| crystal | symmetry | case | method | result |
|---|---|---|---|---|
| alpha-quartz SiO2 | - | (0001) biaxial strain, ε_∥ = +2%, ε_⊥ = 0 | BKS (force field) | strain-induced change in total energy 3.009 meV atom⁻¹; mean biaxial stress (tension positive) 1.813 GPa |
| rock-salt SrO | - | -1% equibiaxial strain in (001) | rigid-ion Morse (force field) | strain-induced change in total energy 2.123 meV atom⁻¹; mean biaxial stress (tension positive) -2.054 GPa |
| zinc-blende InP | F-43m | +1% biaxial strain in the (110) plane | MACE-MPA-0 (machine-learned potential) | strain-induced change in total energy 2.023 meV atom⁻¹; mean biaxial stress (tension positive) 1.205 GPa |
| NiSi3P4 | I-42m | +2% biaxial strain in the (001) plane, other dimensions held | PET-MAD-S 1.6+D3(BJ) (machine-learned potential) | strain-induced change in total energy 9.103 meV atom⁻¹; mean biaxial stress (tension positive) 4.077 GPa |
| B1 ScAs | - | -1.2% equibiaxial strain in (001) | MACE-MPA-0 (machine-learned potential) | strain-induced change in total energy 4.022 meV atom⁻¹; mean biaxial stress (tension positive) -2.688 GPa |
| AlGaInN3 | No. 156 | -1.6% equibiaxial strain in (0001) | LAK | strain-induced change in total energy 7.822 meV atom⁻¹; mean biaxial stress (tension positive) -6.084 GPa |
| rock-salt CaO | No. 225 | (001) biaxial strain, ε_∥ = +3.6%, ε_⊥ = 0 | PET-MAD-S 1.6 (machine-learned potential) | strain-induced change in total energy 26.24 meV atom⁻¹; mean biaxial stress (tension positive) 7.622 GPa |
| cubic BaF2 | Fm-3m | +1.5% uniaxial strain along [110] | DFT (LDA) | strain-induced change in total energy 0.823 meV atom⁻¹; uniaxial tensile stress (negative in compression) 1.118 GPa |
| O3-RhNaO2 | - | -3% equibiaxial strain in (0001) | PET-OMat-S (machine-learned potential) | strain-induced change in total energy 18.80 meV atom⁻¹; mean biaxial stress (tension positive) -9.380 GPa |
| α-Sn | - | -1.6% strain applied along the [110] axis | GFN1-xTB (tight binding) | strain-induced change in total energy 1.652 meV atom⁻¹; uniaxial tensile stress (negative in compression) -0.933 GPa |
| NaNCO | No. 160 | +1% equibiaxial strain in (0001) | SevenNet-0 (machine-learned potential) | strain-induced change in total energy 0.381 meV atom⁻¹; mean biaxial stress (tension positive) 0.405 GPa |
| wurtzite AlN | P63mc | -1.2% biaxial strain in the (0001) plane | DFT-PBEsol | strain-induced change in total energy 4.736 meV atom⁻¹; mean biaxial stress (tension positive) -5.657 GPa |
| zinc-blende BP | F-43m | -1% uniaxial strain along [111] | GFN1-xTB (tight binding) | strain-induced change in total energy 1.353 meV atom⁻¹; uniaxial tensile stress (negative in compression) -3.665 GPa |
| Cs2TeI6 | No. 225 | (001) biaxial strain, ε_∥ = +2.4%, ε_⊥ = 0 | SevenNet-l3i5 (machine-learned potential) | strain-induced change in total energy 2.621 meV atom⁻¹; mean biaxial stress (tension positive) 0.327 GPa |
| zinc-blende AlP | No. 216 | -2% strain applied along the [001] axis | PET-OMAD-S (machine-learned potential) | strain-induced change in total energy 1.877 meV atom⁻¹; uniaxial tensile stress (negative in compression) -1.457 GPa |
| 3C-SiC | No. 216 | -1% strain applied along the [001] axis | PET-OMAD-S (machine-learned potential) | strain-induced change in total energy 0.935 meV atom⁻¹; uniaxial tensile stress (negative in compression) -2.898 GPa |
| Al2InN3 | No. 156 | +1.5% equibiaxial strain in (0001) | PET-MAD-S 1.6 (machine-learned potential) | strain-induced change in total energy 6.532 meV atom⁻¹; mean biaxial stress (tension positive) 5.659 GPa |
| zinc-blende ZnS | F-43m | +2.25% shear strain between [001] and [110] | Stillinger-Weber (force field) | strain-induced change in total energy 0.751 meV atom⁻¹; tangential stress 0.548 GPa |
| BN | F-43m | +2% biaxial strain in the (110) plane | PET-OMat-S (machine-learned potential) | strain-induced change in total energy 13.81 meV atom⁻¹; mean biaxial stress (tension positive) 18.00 GPa |
| cristobalite-type BPO4 | - | +0.5% equibiaxial strain in (110) | PBEsol+D3 | strain-induced change in total energy 0.298 meV atom⁻¹; mean biaxial stress (tension positive) 0.956 GPa |
| antifluorite Na2Te | - | ε = -3% along [001], all other strain components zero | DFT (r2SCAN) | strain-induced change in total energy 3.532 meV atom⁻¹; uniaxial tensile stress (negative in compression) -0.888 GPa |
| alpha-AlF3 | R-3c | +3% biaxial strain in the (0001) plane, other dimensions held | DFT-PBEsol | strain-induced change in total energy 1.903 meV atom⁻¹; mean biaxial stress (tension positive) 1.675 GPa |
| YRbS2 | No. 166 | -2% equibiaxial strain in (0001) | PET-OMat-S (machine-learned potential) | strain-induced change in total energy 6.618 meV atom⁻¹; mean biaxial stress (tension positive) -1.964 GPa |
| ordered Mg0.5Cd0.5S | No. 115 | (001) biaxial strain, ε_∥ = +3%, ε_⊥ = 0 | PET-OMAD-S (machine-learned potential) | strain-induced change in total energy 15.34 meV atom⁻¹; mean biaxial stress (tension positive) 3.283 GPa |